DFT results

- TlAgSe$_2$ [P$\bar{3}$1m, #162]: vdW-DF3-opt2 magnetic moment 0.00 μB/atom
- NaSc(SeO3)2 [No. 62]: r2SCAN+rVV10 cohesive energy 4.69 eV per atom